Compound & Symmetry & Theory & Remark & Formation energy [eV per atom] \\
\hline
Mg4RhPd & P4/mmm & SCAN+rVV10 & - & -0.54 \\
tetragonal KCdI2Br & P4/mmm, No. 123 & vdW-DF-cx & - & -1.21 \\
orthorhombic BeZnSe2 & Pmc21, No. 26 & r2SCAN+D3(BJ)-ATM & doubtful: it includes the strain energy of another functional's geometry & -0.86 \\
monoclinic BeCd3Te4 & Cm, No. 8 & DFT (r2SCAN) & - & -0.50 \\
rhombohedral MgYScHfO6 & R3, No. 146 & vdW-DF2 & - & -3.75 \\
Cs2SeF2Cl4 & I4/mmm & DFT (PBEsol) & - & -1.60 \\
rhombohedral Sn4CdSeTe4 & R3m, No. 160 & SevenNet-0 (machine-learned potential) & - & -0.35 \\
Cu2Al2Te2SeS & P1 & r2SCAN+D3(BJ)-ATM & - & -0.61 \\
orthorhombic Cd4Al & Immm, No. 71 & DFT (PBEsol) & - & 0.07 \\
rhombohedral InAl3As2Sb2 & R3m, No. 160 & AM05 & - & -0.18 \\
tetragonal Hg5S2Se2Te & I-4m2, No. 119 & DFT (LDA) & doubtful: it includes the strain energy of another functional's geometry & -0.18 \\
AlSi & P21/m & r2SCAN-L & doubtful: it includes the strain energy of another functional's geometry & 0.28 \\
tetragonal AgIn5S8 & P-42m, No. 111 & PET-MAD-S 1.6 (machine-learned potential) & - & -0.71 \\
hexagonal ScZrAg4Ga2 & P-6m2, No. 187 & DFT (PBEsol) & - & -0.25 \\
orthorhombic Ti2VGe6 & C222, No. 21 & r2SCAN-L & - & -0.24 \\
Ra2Zn4AsP3 & Amm2 & DFT (r2SCAN) & - & -0.77 \\